Simulation summary

crystal; space group; theory; remark; result
monoclinic AgSb2Se3Cl; C2/m, #12; r²SCAN+rVV10; -; enthalpy of formation -0.39 eV per atom
CaPdAs; P-6m2; r²SCAN, for the best-conducting or the mean polarisation; -; "threshold energy for interband transitions to give ε″ = 1 (most conductive or averaged polarisation) 0.59 eV; energy ħω_pl of the lowest plasma resonance (highest-conductivity or mean polarisation) 1.73 eV"
LiCo2O4; Imma; r²SCAN+U; -; net magnetization 0.00 μB per atom
monoclinic RbZrS2F; P21/m, #11; r²SCAN+rVV10; -; net magnetization 0.00 μB per atom
tetragonal LiMg2Ga2; P4/m, #83; DFT-r2SCAN; -; "width of the photon-energy interval showing hyperbolic behaviour 0.00 eV; CIE 1976 a,b chroma 2; lightness L* 87; red–green coordinate a* 1; yellowness (b*) -1; minimum plasma frequency over polarization directions 5.92 eV"
monoclinic NaAlS2; Cc, #9; r²SCAN+rVV10; -; enthalpy of formation -1.42 eV per atom
orthorhombic RbAuS; Cmcm, #63; DFT-r2SCAN; -; electronic part of the relative permittivity at the r²SCAN level 4.30
rhombohedral TlBiTi2O6; R3m, #160; DFT-HSE06; -; calculated energy band gap 2.37 eV
tetragonal NaTe3; P4/nmm, #129; r²SCAN+rVV10; -; net magnetization 0.00 μB per atom
tetragonal CsRu2P2; I4/mmm, #139; DFT-r2SCAN; -; net magnetization 0.00 μB per atom
tetragonal LiAcSb2Te; P4/nmm, #129; r²SCAN+rVV10, for the best-conducting or the mean polarisation; -; energy ħω_pl of the lowest plasma resonance (highest-conductivity or mean polarisation) 14.57 eV
triclinic BaCaAs2O7; P-1, #2; DFT-r2SCAN; -; volume 15.1 A^3/atom
tetragonal BaPt2P2; P4/mmm, #123; r²SCAN+rVV10; -; enthalpy of formation -0.85 eV per atom
orthorhombic LiCuS; Cmcm, #63; DFT-r2SCAN; without LO-TO splitting; highest phonon wavenumber at q = 0 (without LO–TO splitting) 398 cm⁻¹
monoclinic Ba2WO3F4; Cc, #9; DFT-r2SCAN; -; "density ρ 6.15 g/cm^3; formation energy ΔEcp relative to the most competing phases -21 meV atom⁻¹; E_coh per atom 5.86 eV per atom"
cubic RaZrS3; Pm-3m, #221; r²SCAN+rVV10; -; static dielectric constant κ 112.7
hexagonal YAg3Al2; P6/mmm, #191; DFT-r2SCAN; -; enthalpy of formation -0.27 eV per atom
trigonal PbPt2Te3; P3m1, #156; DFT-PBE; -; "density ρ 10.17 g/cm^3; formation energy ΔEcp relative to the most competing phases 38 meV atom⁻¹; E_coh per atom 3.87 eV per atom; D(EF) 0.39 per eV per atom"
triclinic BaGa2SiS6; P1, #1; r²SCAN, of the electrons alone, at long wavelengths; -; "n_max − n_min 0.064; refractive index (RI) 2.280"
tetragonal RaB2S4; I4, #79; DFT-HSE06; -; calculated lowest direct bandgap 4.06 eV
Gd2SnO2Br4; P-3m1; r²SCAN+rVV10; -; ¹¹⁹Sn QS 0.08 mm/s
Cu2MgHfSe4; P-3m1; DFT-r2SCAN; -; volume 20.8 A^3/atom
cubic PdAl2; Fm-3m, #225; phonons alone in PBEsol, at 300 K; -; electron mean free path at 300 K 13.4 nm
tetragonal Li2Ag5In; I4/mmm, #139; DFT-PBEsol; -; line resistivity at 8 nm linewidth and 300 K (square cross-section) 18.5 μΩ cm